DFT (r2SCAN) predicts that Ge2PdPt (P21/m) has a Pt-site Vzz of 6.56 ×10²¹ V/m² and an EFG asymmetry parameter η at the Pt site of 0.28.